Calculated properties

Hf₀.₅Zr₀.₅O₂, tetragonal, S.G. P42/nmc, 6.25% of cation sites occupied by Ge (epitaxial constraint: polar phase (001), biaxial strain -3%, orientation of lowest energy for this phase, 1 SQS, Hf₁₅Zr₁₅Ge₂O₆₄) was studied in HSE06 on r2SCAN+rVV10 geometries (remark: not checked against measurements; the tetragonal cell is distorted, and is tetragonal only on average), where its computed band gap (counting any defect levels) equals 5.87 eV.
wurtzite GaN with Zn on 16.7% of the cation sites and Nb on 8.33% of the cation sites (stress-free, one quasi-random Ga36Zn8Nb4N48 cell) was studied in HSE (remark: this method missed its lab check), where its computed band gap (counting any defect levels) equals 2.44 eV.
an α-In₂Se₃ homobilayer in the AbBcA BaCcB configuration with both tetrahedrally coordinated sides at the outer surfaces (+1% in-plane biaxial strain, sites labeled bottom to top, uppercase for anions and lowercase for cations) was studied in LDA (remark: not checked against measurements), where its computed band gap equals 0.37 eV.
an AbbA BaC-stacked antiparallel heterobilayer of SnS₂ on GaSe (bottom-up stacking notation, uppercase anions, strained into a commensurate 1×1 cell) was studied in optB86b-vdW (remark: not checked against measurements), where its computed band gap equals 0.57 eV.
Within HSE06 on r2SCAN+rVV10 geometries, nickel-doped HfO₂ in the polar Pca2_1 phase, Ni on 6.25% of cation sites with compensating V_O on 3.12% of O sites (stress-free, single Hf₃₀Ni₂O₆₂ special quasirandom structure, lowest-barrier path found without constraints for polarization reversal in 32 formula units) (remark: an electronic state is unsure) is found to have a computed band gap (at the transition state) of 4.21 eV.
Within HSE06 on r2SCAN+rVV10 geometries, anatase TiO2 with 1 Ba for Ti and 2 F for O in 8 formula units (lowest arrangement found, stress-free, space group P-42m) (remark: not checked against measurements) is found to have a computed band gap of 3.55 eV.
Within HSE06 on r2SCAN+rVV10 geometries, chromium-doped ZrO₂ in the polar Pca2_1 phase, Cr on 6.25% of cation sites with compensating V_O on 1.56% of O sites (stress-free, single Zr₃₀Cr₂O₆₃ special quasirandom structure, lowest-barrier path found without constraints for polarization reversal in 32 formula units) (remark: the saddle is unconfirmed) is found to have a computed band gap (at the transition state) of 3.62 eV.
Hf₀.₅Zr₀.₅O₂:N in the monoclinic P21/c phase, N on 9.38% of the anion sublattice, compensating V_O on 4.69% of sites (zero external stress, random alloy modelled by one Hf₁₆Zr₁₆O₅₅N₆ SQS) was studied in HSE (remark: not checked against measurements), where its computed band gap (counting any defect levels) equals 4.66 eV.